According to r²SCAN+rVV10, the band of the bend of AsH bonded to three Ga (12 modes per cell) on GaAs(110) fully covered with Ga–OH and As–H groups (one adsorbate per top-layer Ga or As) (slab model with a cell area of 1.4 nm²) has a harmonic wavenumber (intensity-weighted mean) of 542 cm-1 and a harmonic wavenumber with D in place of H of 391 cm-1.
According to r2SCAN, an added Cd atom in organosilicate glass (SiCOH), methyl-to-silicon ratio 2:3 (for q = 0, averaged over cells with only the lowest-energy site of each counted) (remark: this method missed its lab check; the glass is a bond-switching model) has a distance from Cd to its nearest atom of 3.10 Å.
According to r²SCAN+rVV10, tetragonal P42/nmc ZrO2 co-doped with Ga on 6.25% of cation sites and F on 3.12% of anion sites (no applied stress, one SQS realization with cell contents Zr30Ga2O62F2) has an effective coordination number of F of 3.1 and a mean bond length of F of 2.232 Å.
According to RPBE//rev-vdW-DF2, the reaction Al(CH3)3F* → Al(CH3)3* + F* on Al-terminated Al3Ti(110) (remark: this method puts whole depositions too far uphill) has a reaction energy (each species adsorbed separately) of 0.38 eV.